A free-standing [001] NW (diameter 0.63 nm) of Al3Hf (space group I4/mmm) (D022 structure, 16 atoms per repeat, as Al12Hf4, 300 K, current along the wire) was studied in PBEsol on rescaled r2SCAN geometries (remark: not checked against measurements; partly reconstructed from the ideal cut), where its G_ball equals 0.947 G₀, its specific ballistic conductance Gb/A equals 0.239 ×10¹⁵ S/m², its (G_bal/A)/(G_bal/A)_bulk equals 0.505, its relative conductivity σ/σ_bulk (constant-τ approximation, same τ for both) equals 0.152 and its relative contribution of the majority spin channel to the total ballistic conductance equals 31 %.
A free-standing 0.82 nm diameter [0001] nanowire of Al3Ir (space group P63/mmc) (27 atoms per repeat, as Al20Ir7, 300 K, current along the wire) was studied in PBEsol + non-self-consistent spin-orbit coupling on rescaled r2SCAN geometries (remark: not checked against measurements; partly reconstructed from the ideal cut), where its G_ball equals 1.96 G₀, its specific ballistic conductance Gb/A equals 0.286 ×10¹⁵ S/m², its (G_bal/A)/(G_bal/A)_bulk equals 0.754 and its relative conductivity σ/σ_bulk (constant-τ approximation, same τ for both) equals 0.578.